Computed values

## Si dangling bond back-bonded to three O atoms near the Si(001)/SiO$_{2}$ interface, model 2, 2.6 Å into the amorphous SiO2 from interface 1, total charge 0, reaction: Si• + H2 → Si-H + H
r²SCAN results
remark: one path at one site in one model; the reactants have a lower arrangement; the same calculation in HSE06 missed its lab check
initial-state energy relative to the isolated neutral dangling bond and gas-phase H$_{2}$: 0.26 eV

## near-interface Si dangling-bond defect backed by one N and two C at nitrided SiO₂ on 4H-SiC(112̄0), 0.6 Å into the 4H-SiC from interface 1, total charge 0, reaction: Si• + H2 → Si-H + H
r2SCAN+rVV10 results
remark: one path at one site in one model; the same calculation in HSE06 missed its lab check
initial-state energy relative to the isolated neutral dangling bond and gas-phase H$_{2}$: 0.05 eV
energy of the final state with respect to the neutral dangling bond plus free H$_{2}$: 0.59 eV
total-energy change from separated reactants to separated products: 0.67 eV

## N dangling bond (backed by two Si) near the interface of Si$_{3}$N$_{4}$ on the polar faces of Al$_{0.25}$Ga$_{0.75}$N, 5.2 Å into the amorphous Si3N4 from interface 1, the metal face, (0001), of Al0.25Ga0.75N against Si3N4, total charge 0, reaction: N• + H2 → N-H + H
HSE results
remark: one path at one site in one model; not checked against measurements
initial-state energy relative to the isolated neutral dangling bond and gas-phase H$_{2}$: 0.44 eV
apparent reaction barrier measured from the isolated neutral dangling bond and gaseous H$_{2}$: 1.11 eV
energy of the final state with respect to the neutral dangling bond plus free H$_{2}$: 0.27 eV
total-energy change from separated reactants to separated products: 0.08 eV

## N3≡Ga• dangling bond near the Si$_{3}$N$_{4}$/GaN(1$\bar{1}$00) interface, 0.7 Å into the GaN from interface 1, total charge 0, reaction: Ga• + H2 → Ga-H + H
r²SCAN results
remark: one path at one site in one model; not checked against measurements
initial-state energy relative to the isolated neutral dangling bond and gas-phase H$_{2}$: 0.56 eV
total-energy change from separated reactants to separated products: 1.63 eV